Task: estimate the DFT (PBEsol) result for W-vacancy-assisted migration of W-site Ga in α-wolfram (path: the lowest for long-range travel).
Answer: activation energy for migration 2.02 eV

Q: What does optB86b-vdW on r²SCAN geometries give for Y migration by the vacancy mechanism in Mo3Al (Pm-3n) (on Mo's site, paired with a vacancy of Mo) (remark: not checked against measurements; activation energies built on it missed their lab check)?
A: The Em along [010] is 4.42 eV, the upper bound on the barrier to 3D long-range migration, Em is 4.53 eV and the highest saddle-point energy for solute jumps, relative to the most stable solute–vacancy pair is 4.42 eV.